| compound | case | method | remark | intrinsic-atomic-orbital (IAO) charge of In (ground state) [e] |
|---|---|---|---|---|
| amorphous HfO2/amorphous In2O3 heterostructure | In atom (bonded to 6 O at 2.06 to 2.37 Å; 7.0 Å into the amorphous In2O3 from the interface) in a stack | HSE06 | one small model of the interface | 1.26 |
| Al2O3 on cation-terminated In0.5Ga0.5As(001) | In atom (bonded to 3 As at 2.57 to 2.61 Å; 2.9 Å from the defect's centre; 3.5 Å into the In0.5Ga0.5As from the interface) at an As vacancy (charge +3; 1.9 Å into the In0.5Ga0.5As from the interface) in a stack | HSE06 | one small model of the interface; the alloy is an ordered stand-in; includes a wider rearrangement of the stack; a bond of the stack has broken | 0.38 |
| amorphous Al2O3/amorphous In3GaZn2O8 heterostructure | In atom (bonded to 4 O at 2.03 to 2.12 Å; 3.5 Å from the defect's centre; 4.9 Å into the amorphous In3GaZn2O8 from the interface) at an O vacancy with added 2 H (charge +2; 2.0 Å into the amorphous In3GaZn2O8 from the interface) in a stack | HSE06 | one small model of the interface; includes a wider rearrangement of the stack; the passivant doesn't stay bonded at the defect | 1.08 |